compound; space group; case; functional; remark; result
α-quartz silicon dioxide; #154; F(i) center, net spin 1 μB at charge 0 and 0 μB at charge -1; DFT-r2SCAN; such values missed their lab check; "effective phonon energy ħΩ in charge state 0, along the 0/-1 configuration coordinate 24 meV; reorganisation energy λ for q = -1, starting at the q = 0 equilibrium geometry 1.53 eV; dimensionless Huang–Rhys coupling constant S for the defect relaxing in charge state -1 from its charge 0 geometry 40; effective phonon energy ħΩ in charge state -1, along the 0/-1 configuration coordinate 32 meV; luminescence band width at 0 K for capture of an electron by the defect with charge 0 0.68 eV"
alpha-Al2O3; R-3c; F on O's site next to interstitial H, net spin 1 μB at charge +3 and 0 μB at charge +2, in a metastable form at charge +3; DFT-r2SCAN; "the pair isn't bound at some charges; one charge would lose its carrier to a band; such values missed their lab check"; "effective phonon energy ħΩ in charge state +3, along the +3/+2 configuration coordinate 48 meV; reorganisation energy λ for q = +2, starting at the q = +3 equilibrium geometry 1.29 eV; dimensionless Huang–Rhys coupling constant S for the defect relaxing in charge state +2 from its charge +3 geometry 18; effective phonon energy ħΩ in charge state +2, along the +3/+2 configuration coordinate 62 meV; luminescence band width at 0 K for capture of an electron by the defect with charge +3 0.79 eV"